Simulation summary

La2GaSi (Amm2) / DFT (r2SCAN) / real part of the dielectric function at 633 nm 6.9 / optical dielectric constant (imaginary part, 633 nm) 17
Ga2RhMg3 (Immm) / DFT (r2SCAN) / real part of the dielectric function at 633 nm -6.7 / optical dielectric constant (imaginary part, 633 nm) 11
TaHf2N4 (Fd-3m) / DFT (r2SCAN) / real part of the dielectric function at 633 nm 2.4 / optical dielectric constant (imaginary part, 633 nm) 1.7
Bi3Sr9N2 (P-3m1) / r²SCAN+rVV10 / real part of the dielectric function at 633 nm 5.8 / optical dielectric constant (imaginary part, 633 nm) 1.5
La2Ir4AlSn3 (P-4m2) / DFT (r2SCAN) / real part of the dielectric function at 633 nm 2.3 / optical dielectric constant (imaginary part, 633 nm) 17
SnHg2Rb2I4 (I4/mmm) / r²SCAN+rVV10 / real part of the dielectric function at 633 nm 6.2 / optical dielectric constant (imaginary part, 633 nm) 3.3
EuC10 (Im-3) / DFT (r2SCAN) / real part of the dielectric function at 633 nm 1.1 / optical dielectric constant (imaginary part, 633 nm) 15
MnNi3 (P63/mmc) / DFT (r2SCAN) / real part of the dielectric function at 633 nm -2.1 / optical dielectric constant (imaginary part, 633 nm) 25